## HfVRe in Imma, #74, +2% strain along [100], no Poisson relaxation
optB88-vdW results
density of states within about 0.2 eV of the Fermi level: 0.535 states/eV per atom